{"compound": "Cu₂AgPS₄", "space_group": "No. 31", "system": "Ag interstitial, in the growth environment that most promotes this defect", "method": "r²SCAN with HSE06 band edges", "defect formation energy at the valence band maximum (q = +1) [eV]": 0.56, "defect formation energy at the valence band maximum (q = 0) [eV]": 2.60, "defect formation energy at the valence band maximum (q = -1) [eV]": 4.20}